Calculated properties

Formula	Space group	System	Method	Result
HoRu2Ge2	I4/mmm	-	r²SCAN	net moment 0.73 μB per atom
Ba2ScTaO6	Amm2	-	SevenNet-0 (machine-learned potential)	bulk modulus 115 GPa
Al2GaN3	P3m1, No. 156	uniaxial strain ∥ [0001]: +3%, transverse dimensions constant	GGA-PBEsol	static permittivity 9.4
Zr6NiTe2	P-62m	+2.4% biaxial strain in the (0001) plane	SevenNet-0 (machine-learned potential)	volume 21.9 Å³ per atom